First-principles data

Formula; Symmetry; Case; Functional; Result
SnGeSi4; P3m1; -0.8% uniaxial strain along [0001]; DFT-HSE06; "energy difference ΔE with respect to the unstrained lattice 0.739 meV/atom; uniaxial stress (+ tensile, − compressive) -1.313 GPa"
ScTaO4; I41md; on the lattice of GaTaO4; r2SCAN+D3(BJ); theoretical lowest direct band-gap energy E_dir 4.198 eV